Computed values

crystal, space group, system, method, remark, result
Ge, -, "point defect F_i, at the measured lattice, charge +1, atom: F with 2 Ge at 1.90 Å, part of the defect", PBEsol ΔSCF on r²SCAN geometries, "such values missed their lab check, which had only other elements; one k-point can split like atoms by about 0.3 eV", ΔEB(F 1s) relative to F_i (q = -1) 3.54 eV
adsorbate-free Mo (110) facet, -, "F atom (bonded to 3 Mo of the surface; one of 6 alike) of reacted SF6 (split into S (on Mo) and 6 × F (on Mo)), at a coverage of 0.89/nm²", RPBE ΔSCF on r²SCAN+rVV10 geometries, not checked against measurements; other products may be lower, ΔBE(F 1s) vs. F bonded to S in SF6(g) (adsorbate-free surface work function Φ added) -5.54 eV
bare Ir(111), -, "F atom (bonded to C; one of 3 alike) of intact adsorbed CF3, coverage 0.98 per nm²", r²SCAN ΔSCF on r²SCAN+rVV10 geometries, not checked against measurements, "ΔBE(F 1s) vs. F bonded to H in HF(g) (adsorbate-free surface work function Φ added) -3.20 eV; initial-state component of the F 1s binding energy shift with respect to F bound to H in gaseous HF, vacuum-referenced by adding the adsorbate-free surface's work function 0.92 eV; final-state relaxation contribution to the F 1s chemical shift from fluorine bonded to hydrogen in the free HF molecule, vacuum-referenced by adding the adsorbate-free surface's work function -4.12 eV"
quartz (SiO2), P3221, "F_O-F_O associate, charge 0, atom: F with 1 Si at 1.60 Å, part of the defect", PBEsol ΔSCF on r²SCAN geometries, "such values missed their lab check, which had only other elements", F 1s core-level shift with respect to F_O in the +1 charge state -4.37 eV
hydroxyl-covered (0001) face of alpha-Al2O3 bearing 15.3 bridged OH groups per square nanometre, -, "F atom (in F4Mo; bonded to Mo; accepting an H bond from O; one of 4 alike) of the adsorbed product of the step O-H* + O-MoF5* → (O)2MoF4* + HF (earlier: MoF6 binds at O-H and loses F as HF), at a coverage of 0.73/nm²", HSE06 ΔSCF on r²SCAN+rVV10 geometries, not checked against measurements; the product may have lower forms, F 1s core-electron binding energy shift (ΔCEBE) relative to F bound to Mo in an isolated MoF6 molecule -4.97 eV
amorphous HfO2 bearing 6.7 OH groups per square nanometer, -, "F atom (bonded to W, and to Hf of the surface) of intact adsorbed WF6, at a coverage of 0.84/nm²", PBEsol ΔSCF on r²SCAN+rVV10 geometries, "not checked against measurements; one small patch, and a learned potential made the glass; partly dissociated, with a bond stretched by over 18%; a bond of the surface opens", F 1s core-electron binding energy shift (ΔCEBE) relative to F bound to W in an isolated WF6 molecule -4.03 eV
"bare CoSi2(111), ending in a Si-Co-Si trilayer", -, "F atom (bonded to Si of the surface; one of 3 alike) of reacted ClF3 (split into Cl (on Si) and 3 × F (on Si)), coverage 0.91 per nm²", PBEsol ΔSCF on r²SCAN+rVV10 geometries, not checked against measurements; other products may be lower, "core-level shift (CLS) of F 1s, after addition of the surface's pre-adsorption work function, with respect to the mean over the distinct F atoms bound to Cl in the free ClF3 molecule -2.91 eV"
bare RuAl(110), -, "F atom (bonded to Mo, and to Al of the surface; F-Mo 2.09 Å, F-surface Al 1.85 Å; one of 2 alike) of intact adsorbed MoF6, coverage 1.00 per nm²", r²SCAN ΔSCF on r²SCAN+rVV10 geometries, "not checked against measurements; partly dissociated, with a bond stretched by over 18%; at best metastable, as a reacted form is lower", "ΔBE(F 1s) vs. F bonded to Mo in MoF6(g) (adsorbate-free surface work function Φ added) -3.61 eV; initial-state component of the F 1s binding energy shift with respect to F bound to Mo in gaseous MoF6, vacuum-referenced by adding the adsorbate-free surface's work function -1.30 eV; final-state relaxation contribution to the F 1s chemical shift from fluorine bonded to molybdenum in the free MoF6 molecule, vacuum-referenced by adding the adsorbate-free surface's work function -2.31 eV"
adsorbate-free Ru (0001) facet, -, "F atom (bonded to Mo, and to Ru of the surface; F-Mo 2.10 Å, F-surface Ru 2.19 Å; one of 2 alike) of intact adsorbed MoF6, at a coverage of 0.99/nm²", RPBE ΔSCF on r²SCAN+rVV10 geometries, "not checked against measurements; at best metastable, as a reacted form is lower", ΔBE(F 1s) vs. F bonded to Mo in MoF6(g) (adsorbate-free surface work function Φ added) -4.77 eV
pristine β-Si3N4(0001), -, "F atom (in F4W; bonded to W; one of 3 alike) of reacted WF6 (split into F4W (on N and Si) and 2 × F (on Si)), at a coverage of 0.67/nm²", r²SCAN ΔSCF on r²SCAN+rVV10 geometries, "not checked against measurements; the surface is metastable, as it has a lower form; other products may be lower; less sure, as electrons probably drifted into a level that the hole pulls down", F 1s core-electron binding energy shift (ΔCEBE) relative to F bound to W in an isolated WF6 molecule -1.16 eV; screening contribution to the F 1s binding energy shift with respect to F bound to W in gaseous WF6 -1.59 eV
pristine AlN (10-10) facet, -, "F atom (bonded to Al of the surface; F-surface Al 1.69 Å; one of 2 alike) of reacted SF6 (split into F3S (on N) and 3 × F (on Al)), at a coverage of 1.08/nm²", HSE06 ΔSCF on r²SCAN+rVV10 geometries, not checked against measurements; other products may be lower, F 1s core-electron binding energy shift (ΔCEBE) relative to F bound to S in an isolated SF6 molecule -5.25 eV
pristine TiN (100) facet, -, "F atom (bonded to Ti of the surface) of adsorbed atomic F, at a coverage of 0.86/nm²", PBEsol ΔSCF on r²SCAN+rVV10 geometries, not checked against measurements, ΔBE(F 1s) vs. F bonded to H in HF(g) (adsorbate-free surface work function Φ added) -7.44 eV